Ba₃Cd₂As₄ (C2/m, No. 12)
functional: r2SCAN+rVV10
partial DOS of Ba 5d states at EF per eV and Ba atom: 0.079
partial DOS of Cd 4d states at EF per eV and Cd atom: 0.003
partial DOS of As 4s states at EF per eV and As atom: 0.008
partial DOS of As 4p states at EF per eV and As atom: 0.11

Zr₃Zn (Pm3̄n, No. 223)
functional: r²SCAN
partial DOS of Zr 4d states at EF per eV and Zr atom: 1.10
partial DOS of Zn 3d states at EF per eV and Zn atom: 0.018

La₄GaSbN (Cmcm, No. 63)
functional: r2SCAN+rVV10
partial DOS of La 5d states at EF per eV and La atom: 0.86
partial DOS of La 4f states at EF per eV and La atom: 0.12
partial DOS of Ga 4s states at EF per eV and Ga atom: 0.022
partial DOS of Ga 4p states at EF per eV and Ga atom: 0.63
partial DOS of Sb 5s states at EF per eV and Sb atom: 0.008
partial DOS of Sb 5p states at EF per eV and Sb atom: 0.10

Cs₉Tl₄O₃ (I23, No. 197)
functional: r²SCAN
partial DOS of Tl 6s states at EF per eV and Tl atom: 0.002
partial DOS of Tl 6p states at EF per eV and Tl atom: 1.19
partial DOS of O 2p states at EF per eV and O atom: 0.059

Ir₂Te₃ (Pbcn, No. 60)
functional: r²SCAN
partial DOS of Ir 5d states at EF per eV and Ir atom: 0.085
partial DOS of Te 5s states at EF per eV and Te atom: 0.012
partial DOS of Te 5p states at EF per eV and Te atom: 0.037

BaLaAgSi₃ (Fmmm, No. 69)
functional: r²SCAN
partial DOS of Ba 5d states at EF per eV and Ba atom: 0.99
partial DOS of La 5d states at EF per eV and La atom: 1.00
partial DOS of La 4f states at EF per eV and La atom: 0.11
partial DOS of Ag 4d states at EF per eV and Ag atom: 0.053
partial DOS of Si 3p states at EF per eV and Si atom: 0.26

Sb11S18 (P1)
functional: r2SCAN+rVV10
partial DOS of Sb 5s states at EF per eV and Sb atom: 0.11
partial DOS of Sb 5p states at EF per eV and Sb atom: 0.049
partial DOS of S 3p states at EF per eV and S atom: 0.21

Ti₆GaC₄ (Cmcm, No. 63)
functional: r²SCAN
partial DOS of Ti 3d states at EF per eV and Ti atom: 0.64
partial DOS of Ga 4s states at EF per eV and Ga atom: 0.009
partial DOS of Ga 4p states at EF per eV and Ga atom: 0.17
partial DOS of C 2p states at EF per eV and C atom: 0.078

ScIrPtZn (Pmmm, No. 47)
functional: r²SCAN
partial DOS of Sc 3d states at EF per eV and Sc atom: 0.11
partial DOS of Ir 5d states at EF per eV and Ir atom: 0.17
partial DOS of Pt 5d states at EF per eV and Pt atom: 0.079
partial DOS of Zn 3d states at EF per eV and Zn atom: 0.009

La₃Au₄Ga₇ (C2/m, No. 12)
functional: r²SCAN
partial DOS of La 5d states at EF per eV and La atom: 0.57
partial DOS of La 4f states at EF per eV and La atom: 0.086
partial DOS of Au 5d states at EF per eV and Au atom: 0.080
partial DOS of Ga 4s states at EF per eV and Ga atom: 0.050
partial DOS of Ga 4p states at EF per eV and Ga atom: 0.29

EuRh2Ge2 (I4/mmm)
functional: r²SCAN
partial DOS of Eu 5d states at EF per eV and Eu atom: 0.36
partial DOS of Eu 4f states at EF per eV and Eu atom: 0.88
partial DOS of Rh 4d states at EF per eV and Rh atom: 0.31
partial DOS of Ge 4s states at EF per eV and Ge atom: 0.028
partial DOS of Ge 4p states at EF per eV and Ge atom: 0.21

NpSi (Pnma, No. 62)
functional: r²SCAN
partial DOS of Np 6d states at EF per eV and Np atom: 0.55
partial DOS of Np 5f states at EF per eV and Np atom: 0.41
partial DOS of Si 3p states at EF per eV and Si atom: 0.16

Cu₅Ga₃ (Cmmm, No. 65)
functional: r²SCAN
partial DOS of Cu 3d states at EF per eV and Cu atom: 0.096
partial DOS of Ga 4s states at EF per eV and Ga atom: 0.11
partial DOS of Ga 4p states at EF per eV and Ga atom: 0.33

CaMg₂Pt₂ (P4/mbm, No. 127)
functional: r²SCAN
partial DOS of Ca 3d states at EF per eV and Ca atom: 0.43
partial DOS of Pt 5d states at EF per eV and Pt atom: 0.12

Sr₂RuAuN (P4/mmm, No. 123)
functional: r²SCAN
partial DOS of Sr 4d states at EF per eV and Sr atom: 0.29
partial DOS of Ru 4d states at EF per eV and Ru atom: 0.53
partial DOS of Au 5d states at EF per eV and Au atom: 0.023
partial DOS of N 2p states at EF per eV and N atom: 0.17

Tm-124 (Ba₂TmCu₄O₈)
functional: r²SCAN
partial DOS of Ba 5d states at EF per eV and Ba atom: 0.012
partial DOS of Tm 5d states at EF per eV and Tm atom: 0.005
partial DOS of Cu 3d states at EF per eV and Cu atom: 0.25
partial DOS of O 2p states at EF per eV and O atom: 0.13

LaYNiIr (Amm2, No. 38)
functional: r²SCAN
partial DOS of La 5d states at EF per eV and La atom: 0.62
partial DOS of La 4f states at EF per eV and La atom: 0.073
partial DOS of Y 4d states at EF per eV and Y atom: 0.54
partial DOS of Ni 3d states at EF per eV and Ni atom: 0.28
partial DOS of Ir 5d states at EF per eV and Ir atom: 0.30

VMnRu₄Si₂ (R3̄m, No. 166)
functional: r²SCAN
partial DOS of V 3d states at EF per eV and V atom: 0.58
partial DOS of Mn 3d states at EF per eV and Mn atom: 0.44
partial DOS of Ru 4d states at EF per eV and Ru atom: 0.36
partial DOS of Si 3p states at EF per eV and Si atom: 0.052

NiPd₂Au (R3̄m, No. 166)
functional: r²SCAN
partial DOS of Ni 3d states at EF per eV and Ni atom: 0.60
partial DOS of Pd 4d states at EF per eV and Pd atom: 0.43
partial DOS of Au 5d states at EF per eV and Au atom: 0.097

NaAuGeTe₃ (P2₁/m, No. 11)
functional: r2SCAN+rVV10
partial DOS of Au 5d states at EF per eV and Au atom: 0.14
partial DOS of Ge 4s states at EF per eV and Ge atom: 0.035
partial DOS of Ge 4p states at EF per eV and Ge atom: 0.024
partial DOS of Te 5s states at EF per eV and Te atom: 0.015
partial DOS of Te 5p states at EF per eV and Te atom: 0.25

β-TiPt
functional: r²SCAN
partial DOS of Ti 3d states at EF per eV and Ti atom: 1.76
partial DOS of Pt 5d states at EF per eV and Pt atom: 0.46

TaNb₃N (P2/m, No. 10)
functional: r²SCAN
partial DOS of Ta 5d states at EF per eV and Ta atom: 0.71
partial DOS of Nb 4d states at EF per eV and Nb atom: 0.51
partial DOS of N 2p states at EF per eV and N atom: 0.096

LaYGe₂ (Amm2, No. 38)
functional: r²SCAN
partial DOS of La 5d states at EF per eV and La atom: 0.73
partial DOS of La 4f states at EF per eV and La atom: 0.071
partial DOS of Y 4d states at EF per eV and Y atom: 0.82
partial DOS of Ge 4s states at EF per eV and Ge atom: 0.014
partial DOS of Ge 4p states at EF per eV and Ge atom: 0.22

CrFe₃Pd₆ (P2₁/m, No. 11)
functional: r²SCAN
partial DOS of Cr 3d states at EF per eV and Cr atom: 0.91
partial DOS of Fe 3d states at EF per eV and Fe atom: 0.79
partial DOS of Pd 4d states at EF per eV and Pd atom: 0.32